Computed values

[PET-OMat-S (machine-learned potential)] Sc2Al2BiSb (I4mm): bulk modulus = 59 GPa
[PBEsol] GaVO4 (Cmcm): bulk modulus = 103 GPa
[MACE-MPA-0 (machine-learned potential)] MnCo4 (I4/m): bulk modulus = 142 GPa
[PBEsol] Sr4SbAs (Cmcm): bulk modulus = 31 GPa
[PBEsol] LaAu4ZnIn (I-4m2): bulk modulus = 115 GPa
[PBEsol] BaPdO3 (P63mc): bulk modulus = 70 GPa
[GAM] HfRu2Ge (P4/mmm): bulk modulus = 207 GPa
[SevenNet-l3i5+D3(BJ) (machine-learned potential)] BaCaF2 (R-3m): bulk modulus = 34 GPa
[PBEsol] CdHgSTe (Pm): bulk modulus = 49 GPa
[MACE-MPA-0 (machine-learned potential)] EuLaZn3In (P3m1): bulk modulus = 40 GPa
[rigid-ion Morse (force field)] Ti2SnO6 (P-31m): bulk modulus = 211 GPa
[r2SCAN] Ca3PCl3 (Pm-3m): bulk modulus = 44 GPa
[PBEsol] InSb2Te (P-1): bulk modulus = 45 GPa
[PBEsol] In6N5As (P31m): bulk modulus = 115 GPa
[PBEsol] MnFeAuC (P2/m): bulk modulus = 200 GPa
[PET-MAD-S 1.6 (machine-learned potential)] Rh2ZnGa (P4/mmm): bulk modulus = 182 GPa
[MACE-MPA-0 (machine-learned potential)] BaPdGa (P4/nmm): bulk modulus = 18 GPa
[HSE06] Li4Ge4AsP3 (R3m): bulk modulus = 40 GPa
[PBEsol] HfFe5 (F-43m): bulk modulus = 189 GPa
[rVV10] Hf2TaWS4Se4 (C2/m): bulk modulus = 42 GPa
[SOGGA] Al2TeSe4 (I4/m): bulk modulus = 28 GPa
[PBEsol] Zr4In3 (P6/mmm): bulk modulus = 108 GPa
[PET-OMAD-S (machine-learned potential)] CaLaAsSe (R3m): bulk modulus = 51 GPa
[BEEF-vdW] AlInGa4P2As4 (C222): bulk modulus = 62 GPa